First-principles data

crystal  method  remark  valence band offset of Na2O with respect to SrGd2O4 [eV]  conduction band offset of Na2O with respect to SrGd2O4 [eV]
Na2O(111) [Fm-3m]/SrGd2O4(001) [Pnma]  r²SCAN+rVV10 with HSE06 band edges  4f levels left out  0.334  -1.16